Computed values

Task: estimate the MEAM (force field) result for intermetallic Mn$_{5}$Co (Amm2).
Answer: wavenumber of the lowest-lying optical phonon at the Brillouin zone centre (negative if imaginary) 76.08 cm^-1

Q: What does rVV10 give for C$_{6}$HF$_{2}$N$_{3}$O$_{6}$ (C2)?
A: The wavenumber of the lowest-lying optical phonon at the Brillouin zone centre (negative if imaginary) is 25.41 cm^-1.